First-principles data

Sc5SbSe2Te7 (P3m1)
functional: LDA
volume: 27 A^3/atom

InB7N8 (Cmm2), P = 8 GPa
functional: LDA
computed lowest direct bandgap: 2.504 eV

TaNb3P4 (Cc), Cc order with 50% unlike pairs
functional: GGA-PBE
volume: 16 A^3/atom

AlB3N3P (Imm2)
functional: LDA
remark: doubtful: it includes the strain energy of another functional's geometry
ΔH_f: -0.9 eV per atom

Al5As3Sb2 (C2)
functional: GGA-PBE
volume: 26 A^3/atom

LiBe2CdGe (P4/nmm)
functional: GGA-PBE
remark: doubtful
density of electronic states g(E) within roughly 0.2 eV on either side of the Fermi level: 0.363 states/eV per atom

KNbCl6 (F-43m)
functional: PBE+D3(BJ)
bulk modulus B: 12 GPa

Ga5AlP6 (Cm), +1.5% shear strain between [001] and [010]
functional: GLLB-SC
remark: doubtful: the result may have an error that comes from the set-up or the analysis
directional harmonic mean hole mass ⟨1/m_h*⟩⁻¹: 0.254 m_e

AgGaSSe (P-6m2)
functional: PBE+D3(BJ)
density of electronic states g(E) within roughly 0.2 eV on either side of the Fermi level: 0.417 states/eV per atom

Cs2GeI6 (Fm-3m), -3.6% axial strain in the [110] direction
functional: SevenNet-0 (machine-learned potential)
lowest zone-center optical phonon frequency (negative if imaginary): 14.58 cm-1

CoSnH3 (Cmcm)
functional: r2SCAN+rVV10
density of electronic states g(E) within roughly 0.2 eV on either side of the Fermi level: 0.373 states/eV per atom

In2GaAlSe6 (P-6m2)
functional: GGA-PBEsol
Hill shear modulus: 19.19 GPa
VRH Young's modulus: 52.32 GPa
c11: 85.72 GPa
c12: 68.82 GPa
c13: 36.37 GPa
c33: 119.5 GPa

LiNbO3-type MnSnO3, (0001) plane strained biaxially by -4.5%, remaining dimensions unchanged
functional: GGA-PBEsol
magnetic moment: 0.0 μB per atom

Cr2SiO4 (Fddd), +3% axial strain in the [001] direction
functional: LDA
computed lowest direct bandgap: 1.446 eV

MgZn5O6 (P3m1)
functional: GGA-PBE
remark: doubtful: it includes the strain energy of another functional's geometry
ΔH_f: -1.6 eV per atom

InAl5As6 (Pmm2)
functional: HSE06@PBE
computed VBM–CBM gap: 1.9 eV

Al5P2As3 (R3m), -0.5% isotropic strain within the (0001) plane
functional: GFN1-xTB (tight binding)
energy difference ΔE with respect to the unstrained lattice: 0.489 meV atom⁻¹
mean biaxial stress (tension positive): -0.737 GPa

InBNP (P3m1), P = 5 GPa
functional: PET-OMAD-S+D3(BJ) (machine-learned potential)
remark: without LO-TO splitting
highest Γ-point phonon frequency: 948 cm-1

Ga6Se5S (Cm)
functional: rev-vdW-DF2
ΔH_f: -0.6 eV per atom

Ca2BiNbO6 (P4/mmm)
functional: GGA-PBE
remark: doubtful
density of electronic states g(E) within roughly 0.2 eV on either side of the Fermi level: 0.141 states/eV per atom

hexagonal Na3Sb (P6_3/mmc)
functional: PBE+D3(BJ)
lowest zone-center optical phonon frequency (negative if imaginary): 44.97 cm-1

Al2InGaO6 (R3)
functional: HSE06@PBE
computed lowest direct bandgap: 4.798 eV

Pt2SiGe (Pmc2_1)
functional: PET-OMAD-S (machine-learned potential)
volume: 16 A^3/atom

InAl2 (I4/mmm), P = 4 GPa
functional: GGA-PBEsol
lowest zone-center optical phonon frequency (negative if imaginary): 70.34 cm-1